First-principles data

triclinic C10H16N4O9Pb in P-1, #2 was studied in r2SCAN+rVV10, where its distance between the nearest lead and oxygen atoms equals 2.60 Å. LaYIr4Si4 in P4/mmm was studied in DFT-r2SCAN, where its distance between the nearest iridium and silicon atoms equals 2.40 Å, its distance between the nearest yttrium and silicon atoms equals 3.14 Å and its distance between the nearest lanthanum and silicon atoms equals 3.19 Å. monoclinic Y3Au8Al3 in C2/m, #12 was studied in DFT-r2SCAN, where its distance between the nearest gold and aluminum atoms equals 2.46 Å and its distance between the nearest yttrium and gold atoms equals 3.02 Å. Within DFT-r2SCAN, rhombohedral Sc4Ag2GaAl in R-3m, #166 is found to have a distance between the nearest scandium and silver atoms of 2.87 Å, a distance between the nearest scandium and gallium atoms of 2.88 Å and a distance between the nearest scandium and aluminum atoms of 2.97 Å. Within DFT-r2SCAN, monoclinic Pd4AgP in C2/c, #15 is found to have a distance between the nearest palladium and phosphorus atoms of 2.25 Å and a distance between the nearest palladium and silver atoms of 2.81 Å. tetragonal Rh4Pt5 in I4/mmm, #139 was studied in DFT-r2SCAN, where its Pt–Pt nearest-neighbor distance equals 2.72 Å and its distance between the nearest rhodium and platinum atoms equals 2.74 Å. monoclinic Na3Ca2RuO6 in C2/m, #12 was studied in DFT-r2SCAN, where its distance between the nearest ruthenium and oxygen atoms equals 1.99 Å, its distance between the nearest calcium and oxygen atoms equals 2.31 Å and its distance between the nearest sodium and oxygen atoms equals 2.34 Å. Within DFT-r2SCAN, KGeH3 in Pnma is found to have a distance between the nearest germanium and hydrogen atoms of 1.59 Å and a distance between the nearest potassium and hydrogen atoms of 2.80 Å. Within DFT-r2SCAN, orthorhombic ReP3 in Pnma, #62 is found to have a P–P nearest-neighbor distance of 2.21 Å and a distance between the nearest rhenium and phosphorus atoms of 2.35 Å. Within r2SCAN+rVV10, monoclinic RbCuIrBr6 in C2, #5 is found to have a distance between the nearest copper and bromine atoms of 2.44 Å, a distance between the nearest iridium and bromine atoms of 2.47 Å and a distance between the nearest rubidium and bromine atoms of 3.36 Å. Nb4W4Mo3 in C2/m was studied in DFT-r2SCAN, where its distance between the nearest niobium and molybdenum atoms equals 2.73 Å, its W–W nearest-neighbor distance equals 2.74 Å, its distance between the nearest tungsten and molybdenum atoms equals 2.75 Å and its Nb–Nb nearest-neighbor distance equals 2.78 Å. monoclinic YbICl2 in C2/m, #12 was studied in r2SCAN+rVV10, where its distance between the nearest ytterbium and chlorine atoms equals 2.59 Å and its distance between the nearest ytterbium and iodine atoms equals 3.04 Å. Within r2SCAN+rVV10, tetragonal LaIrIn2Bi in P4/mmm, #123 is found to have a distance between the nearest iridium and indium atoms of 2.57 Å, a distance between the nearest lanthanum and iridium atoms of 2.72 Å and a distance between the nearest lanthanum and bismuth atoms of 3.63 Å. Within DFT-r2SCAN, monoclinic ZrZn11Ga in C2/m, #12 is found to have a Zn–Zn nearest-neighbor distance of 2.51 Å, a distance between the nearest zinc and gallium atoms of 2.55 Å and a distance between the nearest zirconium and zinc atoms of 3.03 Å. T′-Eu2CuO4 was studied in DFT-r2SCAN, where its distance between the nearest copper and oxygen atoms equals 1.94 Å and its distance between the nearest europium and oxygen atoms equals 2.29 Å. Within r2SCAN+rVV10, rhombohedral Ba4NpSe6 in R-3c, #167 is found to have a distance between the nearest neptunium and selenium atoms of 2.83 Å and a distance between the nearest barium and selenium atoms of 3.24 Å. Within r2SCAN+rVV10, orthorhombic KGe3AsP2 in Pmc21, #26 is found to have a distance between the nearest germanium and phosphorus atoms of 2.31 Å, a distance between the nearest germanium and arsenic atoms of 2.44 Å and a distance between the nearest potassium and phosphorus atoms of 3.23 Å. Within r2SCAN+rVV10, trigonal TlPbTmCl6 in P-31c, #163 is found to have a distance between the nearest thulium and chlorine atoms of 2.60 Å, a distance between the nearest lead and chlorine atoms of 2.88 Å and a distance between the nearest thallium and chlorine atoms of 3.16 Å. Within DFT-r2SCAN, Ca2BiNbO6 in Cmc21 is found to have a distance between the nearest niobium and oxygen atoms of 1.84 Å, a distance between the nearest bismuth and oxygen atoms of 2.22 Å and a distance between the nearest calcium and oxygen atoms of 2.32 Å. Within DFT-r2SCAN, tetragonal LiSr6Tl in I4/mmm, #139 is found to have a distance between the nearest lithium and strontium atoms of 3.55 Å, a distance between the nearest strontium and thallium atoms of 3.55 Å and a Sr–Sr nearest-neighbor distance of 4.05 Å. Within DFT-r2SCAN, AgZnSb in C2/m is found to have a Zn–Zn nearest-neighbor distance of 2.59 Å, a distance between the nearest silver and zinc atoms of 2.68 Å and a distance between the nearest zinc and antimony atoms of 2.72 Å. Within r2SCAN+U, orthorhombic Pb2FeO5 in Cmcm, #63 is found to have a distance between the nearest iron and oxygen atoms of 1.94 Å and a distance between the nearest lead and oxygen atoms of 2.18 Å. Within DFT-r2SCAN, RbCoNp2S4 in Cmcm is found to have a distance between the nearest cobalt and sulfur atoms of 2.32 Å, a distance between the nearest neptunium and sulfur atoms of 2.76 Å and a distance between the nearest rubidium and sulfur atoms of 3.30 Å. Within r2SCAN+rVV10, triclinic HgNiPaSe3 in P-1, #2 is found to have a distance between the nearest nickel and selenium atoms of 2.38 Å, a distance between the nearest protactinium and selenium atoms of 2.71 Å and a distance between the nearest mercury and selenium atoms of 3.42 Å.